Simulation summary

* In/Ta co-substituted rutile TiO2 (4 In and 4 Ta per 8 f.u., each replacing one Ti), lowest arrangement found, stress-free, space group P-421m, the ideal rutile cell's axes a ≤ b: DFT (LDA) (remark: the same calculation in r2SCAN+rVV10 missed its lab check; undoped rutile TiO2 comes out much too soft) wavenumber of the soft transverse optical phonon polarised along a 194 cm^-1, soft TO mode frequency for E ∥ b 194 cm^-1, frequency of the c-polarised soft phonon 243 cm^-1, relative contribution of the soft mode to the lattice dielectric constant along a 0.73, soft-mode share of the b-axis lattice permittivity 0.73, ratio of the soft-mode dielectric strength to the ionic permittivity along c 0.10
* TiO2 (rutile phase, 8-f.u. supercell, 1 Ti replaced with Ge), stress-free, space group C2/m, the ideal rutile cell's axes a ≤ b: DFT (LDA) (remark: the same calculation in r2SCAN+rVV10 missed its lab check; undoped rutile TiO2 comes out much too soft) wavenumber of the soft transverse optical phonon polarised along a 82 cm^-1, soft TO mode frequency for E ∥ b 82 cm^-1, frequency of the c-polarised soft phonon 110 cm^-1, relative contribution of the soft mode to the lattice dielectric constant along a 0.18, soft-mode share of the b-axis lattice permittivity 0.18, ratio of the soft-mode dielectric strength to the ionic permittivity along c 0.39
* anatase TiO2 with 4 Te for Ti in 8 formula units, one quasi-random cell, stress-free, space group P1, the ideal anatase cell's axes a ≤ b: DFT (LDA) (remark: the same calculation in r2SCAN+rVV10 missed its lab check; the anatase cell is partly reconstructed; functionals give different forms of the anatase cell; the cell is polar, so this may be a frozen ferroelectric's response) wavenumber of the soft transverse optical phonon polarised along a 78 cm^-1, soft TO mode frequency for E ∥ b 107 cm^-1, frequency of the c-polarised soft phonon 107 cm^-1, relative contribution of the soft mode to the lattice dielectric constant along a 0.13, soft-mode share of the b-axis lattice permittivity 0.17, ratio of the soft-mode dielectric strength to the ionic permittivity along c 0.20
* MgO in the rock-salt structure with Ca occupying 1 of the 16 Mg sites in the cell, stress-free, space group Im-3m, pseudocubic axes a ≤ b ≤ c: DFT (LDA) (remark: the same calculation in r2SCAN+rVV10 missed its lab check) wavenumber of the soft transverse optical phonon polarised along a 344 cm^-1, soft TO mode frequency for E ∥ b 344 cm^-1, frequency of the c-polarised soft phonon 344 cm^-1, relative contribution of the soft mode to the lattice dielectric constant along a 0.29, soft-mode share of the b-axis lattice permittivity 0.29, ratio of the soft-mode dielectric strength to the ionic permittivity along c 0.29
* anatase TiO2 supercell of 8 formula units with 1 Nd substituting for Ti and 1 F for O, lowest arrangement found, stress-free, space group Cm, the ideal anatase cell's axes a ≤ b: r²SCAN+rVV10 (remark: this method missed its lab check; the cell is polar, so this may be a frozen ferroelectric's response; its symmetry isn't settled) wavenumber of the soft transverse optical phonon polarised along a 142 cm^-1, soft TO mode frequency for E ∥ b 21 cm^-1, frequency of the c-polarised soft phonon 308 cm^-1, relative contribution of the soft mode to the lattice dielectric constant along a 0.10, soft-mode share of the b-axis lattice permittivity 0.39, ratio of the soft-mode dielectric strength to the ionic permittivity along c 0.16
* Ruddlesden-Popper Sr5Ti4O13, (001) film at -3% biaxial strain, space group Ccce, the ideal Ruddlesden-Popper cell's axes a ≤ b: DFT (LDA) (remark: the same calculation in r2SCAN+rVV10 missed its lab check; r2SCAN+rVV10 missed a lab check of how strain shifts anatase's soft mode) wavenumber of the soft transverse optical phonon polarised along a 168 cm^-1, soft TO mode frequency for E ∥ b 168 cm^-1, frequency of the c-polarised soft phonon 111 cm^-1, relative contribution of the soft mode to the lattice dielectric constant along a 0.12, soft-mode share of the b-axis lattice permittivity 0.12, ratio of the soft-mode dielectric strength to the ionic permittivity along c 0.22
* rock-salt MgO with 2 Be for Mg in 16 formula units, one quasi-random cell, (111) film at 0% biaxial strain, space group Cm, pseudocubic axes a ≤ b ≤ c: r²SCAN+rVV10 (remark: this method missed its lab check; r2SCAN+rVV10 missed a lab check of how strain shifts anatase's soft mode) wavenumber of the soft transverse optical phonon polarised along a 459 cm^-1, soft TO mode frequency for E ∥ b 459 cm^-1, frequency of the c-polarised soft phonon 409 cm^-1, relative contribution of the soft mode to the lattice dielectric constant along a 0.13, soft-mode share of the b-axis lattice permittivity 0.12, ratio of the soft-mode dielectric strength to the ionic permittivity along c 0.37
* perovskite-structured CaHfO3, (110) film at 0% biaxial strain, space group P-1, pseudocubic axes a ≤ b: DFT (LDA) (remark: the same calculation in r2SCAN+rVV10 missed its lab check; r2SCAN+rVV10 missed a lab check of how strain shifts anatase's soft mode) wavenumber of the soft transverse optical phonon polarised along a 82 cm^-1, soft TO mode frequency for E ∥ b 183 cm^-1, frequency of the c-polarised soft phonon 183 cm^-1, relative contribution of the soft mode to the lattice dielectric constant along a 0.36, soft-mode share of the b-axis lattice permittivity 0.21, ratio of the soft-mode dielectric strength to the ionic permittivity along c 0.22
* a (110) superlattice of perovskite SrTiO3 and LaAlO3, 3 and 1 cation planes in turn, stress-free, space group Pmma, pseudocubic axes a ≤ b: r²SCAN+rVV10 (remark: this method missed its lab check; omits the quantum motion that keeps real SrTiO3 non-polar) wavenumber of the soft transverse optical phonon polarised along a 109 cm^-1, soft TO mode frequency for E ∥ b 109 cm^-1, frequency of the c-polarised soft phonon 81 cm^-1, relative contribution of the soft mode to the lattice dielectric constant along a 0.24, soft-mode share of the b-axis lattice permittivity 0.24, ratio of the soft-mode dielectric strength to the ionic permittivity along c 0.34
* anatase-type TiO2, (112) film at -1% biaxial strain, space group C2/c, the ideal anatase cell's axes a ≤ b: DFT-PBEsol (remark: the same calculation in r2SCAN+rVV10 missed its lab check; r2SCAN+rVV10 missed a lab check of how strain shifts anatase's soft mode) wavenumber of the soft transverse optical phonon polarised along a 225 cm^-1, soft TO mode frequency for E ∥ b 225 cm^-1, frequency of the c-polarised soft phonon 332 cm^-1, relative contribution of the soft mode to the lattice dielectric constant along a 0.43, soft-mode share of the b-axis lattice permittivity 0.43, ratio of the soft-mode dielectric strength to the ionic permittivity along c 0.99
* anatase TiO2 with 3 Hf for Ti in 8 formula units, one quasi-random cell, stress-free, space group P2, the ideal anatase cell's axes a ≤ b: r²SCAN+rVV10 (remark: this method missed its lab check) wavenumber of the soft transverse optical phonon polarised along a 36 cm^-1, soft TO mode frequency for E ∥ b 36 cm^-1, frequency of the c-polarised soft phonon 280 cm^-1, relative contribution of the soft mode to the lattice dielectric constant along a 0.36, soft-mode share of the b-axis lattice permittivity 0.36, ratio of the soft-mode dielectric strength to the ionic permittivity along c 0.29
* a (001) superlattice of rutile TiO2 and HfO2, 3 and 3 cation planes in turn, stress-free, space group Amm2, the ideal rutile cell's axes a ≤ b: DFT (LDA) (remark: the same calculation in r2SCAN+rVV10 missed its lab check; functionals give different space groups; the cell is polar, so this may be a frozen ferroelectric's response; undoped rutile TiO2 comes out much too soft) wavenumber of the soft transverse optical phonon polarised along a 38 cm^-1, soft TO mode frequency for E ∥ b 38 cm^-1, frequency of the c-polarised soft phonon 93 cm^-1, relative contribution of the soft mode to the lattice dielectric constant along a 0.78, soft-mode share of the b-axis lattice permittivity 0.78, ratio of the soft-mode dielectric strength to the ionic permittivity along c 0.17
* rutile TiO2 supercell (12 formula units) containing 1 oxygen vacancy and 2 In substituting for Ti, lowest arrangement found, stress-free, space group Pm, the ideal rutile cell's axes a ≤ b: DFT-PBEsol (remark: the same calculation in r2SCAN+rVV10 missed its lab check; the rutile cell can't hold a distortion that may lower it; the cell is polar, so this may be a frozen ferroelectric's response; undoped rutile TiO2 comes out much too soft) wavenumber of the soft transverse optical phonon polarised along a 192 cm^-1, soft TO mode frequency for E ∥ b 192 cm^-1, frequency of the c-polarised soft phonon 71 cm^-1, relative contribution of the soft mode to the lattice dielectric constant along a 0.10, soft-mode share of the b-axis lattice permittivity 0.10, ratio of the soft-mode dielectric strength to the ionic permittivity along c 0.27
* anatase TiO2 supercell of 8 formula units with 1 La substituting for Ti and 1 Cl for O, lowest arrangement found, stress-free, space group Cm, the ideal anatase cell's axes a ≤ b: r²SCAN+rVV10 (remark: this method missed its lab check; the anatase cell is partly reconstructed; its symmetry isn't settled) wavenumber of the soft transverse optical phonon polarised along a 298 cm^-1, soft TO mode frequency for E ∥ b 247 cm^-1, frequency of the c-polarised soft phonon 274 cm^-1, relative contribution of the soft mode to the lattice dielectric constant along a 0.37, soft-mode share of the b-axis lattice permittivity 0.13, ratio of the soft-mode dielectric strength to the ionic permittivity along c 0.13
* anatase TiO2 with 4 F for O and 1 Ti vacancy in 16 formula units, lowest arrangement found, stress-free, space group C2, the ideal anatase cell's axes a ≤ b: DFT (LDA) (remark: the same calculation in r2SCAN+rVV10 missed its lab check) wavenumber of the soft transverse optical phonon polarised along a 255 cm^-1, soft TO mode frequency for E ∥ b 255 cm^-1, frequency of the c-polarised soft phonon 337 cm^-1, relative contribution of the soft mode to the lattice dielectric constant along a 0.16, soft-mode share of the b-axis lattice permittivity 0.16, ratio of the soft-mode dielectric strength to the ionic permittivity along c 0.32
* perovskite-structured BaTiO3, stress-free, space group R3m, pseudocubic axes a ≤ b ≤ c: DFT-PBEsol (remark: the same calculation in r2SCAN+rVV10 missed its lab check; the cell is polar, so this may be a frozen ferroelectric's response) wavenumber of the soft transverse optical phonon polarised along a 164 cm^-1, soft TO mode frequency for E ∥ b 164 cm^-1, frequency of the c-polarised soft phonon 165 cm^-1, relative contribution of the soft mode to the lattice dielectric constant along a 0.19, soft-mode share of the b-axis lattice permittivity 0.19, ratio of the soft-mode dielectric strength to the ionic permittivity along c 0.24
* anatase TiO2 with 2 La for Ti and 1 O vacancy in 24 formula units, lowest arrangement found, stress-free, space group Pmm2, the ideal anatase cell's axes a ≤ b: DFT (LDA) (remark: the same calculation in r2SCAN+rVV10 missed its lab check; the anatase cell is partly reconstructed; the cell is polar, so this may be a frozen ferroelectric's response) wavenumber of the soft transverse optical phonon polarised along a 230 cm^-1, soft TO mode frequency for E ∥ b 39 cm^-1, frequency of the c-polarised soft phonon 301 cm^-1, relative contribution of the soft mode to the lattice dielectric constant along a 0.16, soft-mode share of the b-axis lattice permittivity 0.12, ratio of the soft-mode dielectric strength to the ionic permittivity along c 0.21
* anatase-type TiO2, (001) film strained 50% of the way to the lattice of CaRuO3, space group I41/amd, the ideal anatase cell's axes a ≤ b: DFT-PBEsol (remark: the same calculation in r2SCAN+rVV10 missed its lab check; r2SCAN+rVV10 missed a lab check of how strain shifts anatase's soft mode) wavenumber of the soft transverse optical phonon polarised along a 214 cm^-1, soft TO mode frequency for E ∥ b 214 cm^-1, frequency of the c-polarised soft phonon 330 cm^-1, relative contribution of the soft mode to the lattice dielectric constant along a 0.87, soft-mode share of the b-axis lattice permittivity 0.87, ratio of the soft-mode dielectric strength to the ionic permittivity along c 1
* RP Sr2TiO4, (001) film at 0% biaxial strain, space group I4/mmm, the ideal Ruddlesden-Popper cell's axes a ≤ b: DFT (LDA) (remark: the same calculation in r2SCAN+rVV10 missed its lab check; r2SCAN+rVV10 missed a lab check of how strain shifts anatase's soft mode) wavenumber of the soft transverse optical phonon polarised along a 138 cm^-1, soft TO mode frequency for E ∥ b 138 cm^-1, frequency of the c-polarised soft phonon 224 cm^-1, relative contribution of the soft mode to the lattice dielectric constant along a 0.72, soft-mode share of the b-axis lattice permittivity 0.72, ratio of the soft-mode dielectric strength to the ionic permittivity along c 0.31
* rutile TiO2 supercell (8 formula units) containing 1 oxygen vacancy and 2 Sc substituting for Ti, lowest arrangement found, (101) film clamped to the lattice of SnO2, space group P1, the ideal rutile cell's axes: DFT (LDA) (remark: the same calculation in r2SCAN+rVV10 missed its lab check; r2SCAN+rVV10 missed a lab check of how strain shifts anatase's soft mode; undoped rutile TiO2 comes out much too soft) wavenumber of the soft transverse optical phonon polarised along a 88 cm^-1, soft TO mode frequency for E ∥ b 88 cm^-1, frequency of the c-polarised soft phonon 257 cm^-1, relative contribution of the soft mode to the lattice dielectric constant along a 0.11, soft-mode share of the b-axis lattice permittivity 0.11, ratio of the soft-mode dielectric strength to the ionic permittivity along c 0.25
* Sn-doped Sr4Ti3O10 (Ruddlesden-Popper phase, 1 Ti replaced per 2 formula units), stress-free, space group C2/m, the ideal Ruddlesden-Popper cell's axes a ≤ b: r²SCAN+rVV10 (remark: this method missed its lab check) wavenumber of the soft transverse optical phonon polarised along a 105 cm^-1, soft TO mode frequency for E ∥ b 111 cm^-1, frequency of the c-polarised soft phonon 141 cm^-1, relative contribution of the soft mode to the lattice dielectric constant along a 0.18, soft-mode share of the b-axis lattice permittivity 0.17, ratio of the soft-mode dielectric strength to the ionic permittivity along c 0.23
* (Sc, H) co-doped anatase TiO2 (1 Sc_Ti + 1 H_i in 8 f.u.), lowest arrangement found, stress-free, space group Cm, the ideal anatase cell's axes a ≤ b: DFT (LDA) (remark: the same calculation in r2SCAN+rVV10 missed its lab check) wavenumber of the soft transverse optical phonon polarised along a 177 cm^-1, soft TO mode frequency for E ∥ b 144 cm^-1, frequency of the c-polarised soft phonon 358 cm^-1, relative contribution of the soft mode to the lattice dielectric constant along a 0.14, soft-mode share of the b-axis lattice permittivity 0.13, ratio of the soft-mode dielectric strength to the ionic permittivity along c 0.31
* Ruddlesden-Popper Sr4Ti3O10 with 1 Al and 1 Nb substituting for Ti per 2 formula units, lowest arrangement found, stress-free, space group C2/m, the ideal Ruddlesden-Popper cell's axes a ≤ b: DFT (LDA) (remark: the same calculation in r2SCAN+rVV10 missed its lab check; its symmetry isn't settled) wavenumber of the soft transverse optical phonon polarised along a 135 cm^-1, soft TO mode frequency for E ∥ b 136 cm^-1, frequency of the c-polarised soft phonon 180 cm^-1, relative contribution of the soft mode to the lattice dielectric constant along a 0.60, soft-mode share of the b-axis lattice permittivity 0.64, ratio of the soft-mode dielectric strength to the ionic permittivity along c 0.33
* anatase TiO2 with 2 Sc for Ti and 1 O vacancy in 8 formula units, lowest arrangement found, stress-free, space group P1, the ideal anatase cell's axes a ≤ b: DFT-PBEsol (remark: the same calculation in r2SCAN+rVV10 missed its lab check; the anatase cell is probably only metastable; the anatase cell is partly reconstructed) wavenumber of the soft transverse optical phonon polarised along a 382 cm^-1, soft TO mode frequency for E ∥ b 142 cm^-1, frequency of the c-polarised soft phonon 320 cm^-1, relative contribution of the soft mode to the lattice dielectric constant along a 0.17, soft-mode share of the b-axis lattice permittivity 0.12, ratio of the soft-mode dielectric strength to the ionic permittivity along c 0.11